DFT results

We ran HSE06 on r2SCAN geometries on a Ga atom (bonded to 4 O; 3.12 Å from the defect) at an O vacancy holding one H (charge +1; as H on metal; the missing O was bonded to 1 In, 2 Ga and 1 Zn; nearest metals Ga at 1.8 Å, Zn at 2.1 Å, In at 2.3 Å, Ga at 2.3 Å and Ga at 3.4 Å) in amorphous-phase InGaZnO4 (remark: such values missed their lab check; a learned potential made the glass) and found that its ⁷¹Ga QCC (C_Q) is 18.9 MHz.